With ωB97M-V/SMD//B3LYP-D4, we obtain for the second transition state in the aqueous cleavage of the Si-N bond of Si(NH2)2(OH)-N(SiH3)2 (a cluster model of silicon nitride) by H3PO4 with H3O⁺ (3 further explicit waters, etchant at 1 mol/L, its parts already together, associative path; at this point: H transfer) a Wiberg bond index (WBI) for the Si-N bond to the departing group of 0.74, a q<sub>IAO</sub>(central Si) of 1.77 e and an IAO-derived partial atomic charge on the N being displaced of -1.33 e.
Calculations on the fourth transition state in the aqueous cleavage of the Si-N bond of Si(NH2)F2-NHSiH3 (a cluster model of silicon nitride) by H3PO4 with H3O⁺ (3 further explicit waters, etchant at 1 mol/L, its parts already together, associative path; at this point: H transfer) with ωB97M-V/SMD//B3LYP-D4 yield a Wiberg bond index (WBI) for the Si-N bond to the departing group of 0.47, a q<sub>IAO</sub>(central Si) of 1.89 e and an IAO-derived partial atomic charge on the N being displaced of -0.92 e.
With ωB97M-V/SMD//B3LYP-D4, we obtain for the third intermediate in the aqueous cleavage of the Si-N bond of Si(OSiH3)2(NH2)-NHSiH3 (a cluster model of silicon oxynitride) by F⁻ with NH4⁺ (3 further explicit waters, etchant at 1 mol/L, its parts already together, associative path; at this point: adduct) a Wiberg bond index (WBI) for the Si-N bond to the departing group of 0.65, a q<sub>IAO</sub>(central Si) of 1.79 e, an IAO-derived partial atomic charge on the N being displaced of -1.17 e and a Si-F WBO (newly formed bond) of 0.47.
Calculations on the initial intermediate of water attack on the Si-N bond in SiF<sub>3</sub>-NHCH<sub>3</sub>, a cluster model for SiCN, in aqueous solution (3 further explicit waters, in pure water, associative path; at this point: adduct) with ωB97M-V/SMD//B3LYP-D4 yield a Wiberg bond index (WBI) for the Si-N bond to the departing group of 0.78, a q<sub>IAO</sub>(central Si) of 1.98 e, an IAO-derived partial atomic charge on the N being displaced of -0.87 e and a Si-O WBO (newly formed bond) of 0.42.
Calculations on the fourth intermediate in the aqueous cleavage of the Si-N bond of Si(NH2)2-NH in the ring Si(NH2)2NH(SiH2NH) (a cluster model of silicon nitride) by water (helped by H3PO4) (3 further explicit waters, etchant at 1 mol/L, associative path; at this point: adduct) with ωB97M-V/SMD//B3LYP-D4 yield a Wiberg bond index (WBI) for the Si-N bond to the departing group of 0.81, an IAO-derived partial atomic charge on the N being displaced of -1.18 e and a Si-O WBO (newly formed bond) of 0.81.
With ωB97M-V/SMD//B3LYP-D4, we obtain for TS2 of Si-N scission by HF(aq) (silicon nitride modeled as the cluster Si(NH<sub>2</sub>)<sub>3</sub>-NH<sub>2</sub>) (2 further explicit waters, etchant at 1 mol/L, associative path; at this point: Si-N breaks) a Wiberg bond index (WBI) for the Si-N bond to the departing group of 0.11, a q<sub>IAO</sub>(central Si) of 1.83 e and an IAO-derived partial atomic charge on the N being displaced of -0.85 e.
With ωB97M-V/SMD//B3LYP-D4, we obtain for the fifth transition state in the aqueous cleavage of the Si-N bond of Si(NH2)3-NHSiH3 (a cluster model of silicon nitride) by water (helped by H3PO4) (3 further explicit waters, etchant at 1 mol/L, associative path; at this point: Si-N breaks) a Wiberg bond index (WBI) for the Si-N bond to the departing group of 0.04, a q<sub>IAO</sub>(central Si) of 1.82 e and an IAO-derived partial atomic charge on the N being displaced of -1.02 e.
With ωB97M-V/SMD//B3LYP-D4, we obtain for the third transition state in the aqueous cleavage of the Si-N bond of Si(OSiH3)(NH2)2-NHSiH3 (a cluster model of silicon oxynitride) by H2PO4⁻ (3 further explicit waters, etchant at 1 mol/L, associative path; at this point: Si-N breaks) a Wiberg bond index (WBI) for the Si-N bond to the departing group of 0.08, a q<sub>IAO</sub>(central Si) of 1.85 e and an IAO-derived partial atomic charge on the N being displaced of -1.02 e.
Calculations on the SiF₃-NHSi(OH)₃ cluster (model of silicon nitride) at the second transition state of aqueous Si-N cleavage by F⁻ (3 further explicit waters, etchant at 1 mol/L, associative path; at this point: Si-O forms) with ωB97M-V/SMD//B3LYP-D4 yield a Wiberg bond index (WBI) for the Si-N bond to the departing group of 0.67, a q<sub>IAO</sub>(central Si) of 1.98 e, an IAO-derived partial atomic charge on the N being displaced of -1.20 e and a bond order (Wiberg) of the nascent Si–O bond of 0.12.
With ωB97M-V/SMD//B3LYP-D4, we obtain for INT2, aqueous Si–N bond cleavage of silicon nitride cluster SiF<sub>3</sub>–NHSiH<sub>3</sub> by F⁻ (2 further explicit waters, etchant at 1 mol/L, associative path; at this point: adduct) a Wiberg bond index (WBI) for the Si-N bond to the departing group of 0.61, a q<sub>IAO</sub>(central Si) of 1.95 e, an IAO-derived partial atomic charge on the N being displaced of -1.17 e and a Si-O WBO (newly formed bond) of 0.32.
Calculations on the second transition state in the aqueous cleavage of the Si-N bond of Si(CH3)(OH)2-NHSiH3 (a cluster model of SiCN) by HF with HCl (3 further explicit waters, etchant at 1 mol/L, its parts already together, associative path; at this point: Si-N breaks) with ωB97M-V/SMD//B3LYP-D4 yield a Wiberg bond index (WBI) for the Si-N bond to the departing group of 0.19, a q<sub>IAO</sub>(central Si) of 1.84 e and an IAO-derived partial atomic charge on the N being displaced of -0.99 e.
Calculations on the fourth transition state (TS4) of water attack, assisted by H<sub>2</sub>SO<sub>4</sub>, on the Si-N bond of the silicon nitride model cluster SiF<sub>3</sub>-NHSiH<sub>3</sub> in aqueous solution (3 further explicit waters, etchant at 1 mol/L, its parts already together, associative path; at this point: Si-O breaks and H transfer) with ωB97M-V/SMD//B3LYP-D4 yield a Wiberg bond index (WBI) for the Si-N bond to the departing group of 0.47, a q<sub>IAO</sub>(central Si) of 1.95 e and an IAO-derived partial atomic charge on the N being displaced of -0.93 e.
With ωB97M-V/SMD//B3LYP-D4, we obtain for the second intermediate in the aqueous cleavage of the Si-N bond of Si(NHSiH3)(OH)2-NHSiH3 (a cluster model of silicon nitride) by two HF (3 further explicit waters, etchant at 1 mol/L, its parts already together, associative path; at this point: adduct) a Wiberg bond index (WBI) for the Si-N bond to the departing group of 0.43, a q<sub>IAO</sub>(central Si) of 1.85 e, an IAO-derived partial atomic charge on the N being displaced of -0.94 e and a Si-F WBO (newly formed bond) of 0.49.